DFT results

* triclinic C<sub>14</sub>H<sub>15</sub>NO<sub>2</sub>S (space group P-1): r²SCAN+rVV10 shifted to the HSE06 gap static index of refraction (electronic only) 1.75, ε<sub>∞</sub> 3.06, RI at 589 nm 1.79, double refraction at long wavelengths 0.250, birefringence value (Δn) at λ = 589 nm 0.283, Abbe number V<sub>d</sub> 26
* BiGaAl2S6 (space group C2/c): r²SCAN shifted to the HSE06 gap with spin–orbit coupling static index of refraction (electronic only) 2.46, ε<sub>∞</sub> 6.04, RI at 589 nm 2.70, double refraction at long wavelengths 0.173, birefringence value (Δn) at λ = 589 nm 0.288, direct absorption onset at α = 1 μm⁻¹ 2.38 eV
* monoclinic C<sub>5</sub>H<sub>8</sub>N<sub>2</sub>O<sub>3</sub> (space group P2<sub>1</sub>): r²SCAN+rVV10 shifted to the HSE06 gap static index of refraction (electronic only) 1.64, ε<sub>∞</sub> 2.70, RI at 589 nm 1.66, double refraction at long wavelengths 0.255, birefringence value (Δn) at λ = 589 nm 0.276, Abbe number V<sub>d</sub> 50
* monoclinic Cs<sub>2</sub>Na<sub>2</sub>ThO<sub>4</sub> (space group C2/m): r²SCAN shifted to the HSE06 gap static index of refraction (electronic only) 1.79, ε<sub>∞</sub> 3.22, RI at 589 nm 1.83, double refraction at long wavelengths 0.078, birefringence value (Δn) at λ = 589 nm 0.092, Abbe number V<sub>d</sub> 28
* monoclinic Hg<sub>3</sub>PuS<sub>2</sub>Cl<sub>6</sub> (space group C2/m): r²SCAN+rVV10 shifted to the HSE06 gap static index of refraction (electronic only) 2.15, ε<sub>∞</sub> 4.61, RI at 589 nm 2.27, double refraction at long wavelengths 0.282, birefringence value (Δn) at λ = 589 nm 0.313, direct absorption onset at α = 1 μm⁻¹ 2.48 eV
* orthorhombic CaZrF<sub>6</sub> (calcium zirconium hexafluoride) (space group Cmme): r²SCAN shifted to the HSE06 gap static index of refraction (electronic only) 1.54, ε<sub>∞</sub> 2.37, RI at 589 nm 1.55, double refraction at long wavelengths 0.025, birefringence value (Δn) at λ = 589 nm 0.026, Abbe number V<sub>d</sub> 83
* Al3BC (space group P63/mmc): r²SCAN shifted to the HSE06 gap static index of refraction (electronic only) 3.17, ε<sub>∞</sub> 10.1, RI at 589 nm 3.56, double refraction at long wavelengths 0.389, birefringence value (Δn) at λ = 589 nm 0.653, direct absorption onset at α = 1 μm⁻¹ 2.65 eV
* monoclinic SrCoNpO<sub>5</sub> (space group C2/c): r²SCAN+U shifted to the HSE06 gap static index of refraction (electronic only) 2.08, ε<sub>∞</sub> 4.34, RI at 589 nm 2.17, double refraction at long wavelengths 0.109, birefringence value (Δn) at λ = 589 nm 0.122, direct absorption onset at α = 1 μm⁻¹ 3.29 eV
* monoclinic Na<sub>2</sub>SrCeTe<sub>4</sub> (space group P2/m): r²SCAN shifted to the HSE06 gap with spin–orbit coupling static index of refraction (electronic only) 2.69, ε<sub>∞</sub> 7.22, RI at 589 nm 2.99, double refraction at long wavelengths 0.246, birefringence value (Δn) at λ = 589 nm 0.324, direct absorption onset at α = 1 μm⁻¹ 1.38 eV
* C12H14O6 (space group C2221): r²SCAN+rVV10 shifted to the HSE06 gap static index of refraction (electronic only) 1.68, ε<sub>∞</sub> 2.81, RI at 589 nm 1.70, double refraction at long wavelengths 0.068, birefringence value (Δn) at λ = 589 nm 0.073, Abbe number V<sub>d</sub> 33
* rhombohedral CsNa<sub>2</sub>SbBr<sub>6</sub> (space group R3): r²SCAN+rVV10 shifted to the HSE06 gap static index of refraction (electronic only) 1.96, ε<sub>∞</sub> 3.83, RI at 589 nm 2.05, double refraction at long wavelengths 0.001, birefringence value (Δn) at λ = 589 nm 0.006, Abbe number V<sub>d</sub> 13
* triclinic Sc<sub>2</sub>SiO<sub>4</sub>(CO<sub>3</sub>) (space group P-1): r²SCAN shifted to the HSE06 gap static index of refraction (electronic only) 1.85, ε<sub>∞</sub> 3.43, RI at 589 nm 1.88, double refraction at long wavelengths 0.093, birefringence value (Δn) at λ = 589 nm 0.098, Abbe number V<sub>d</sub> 49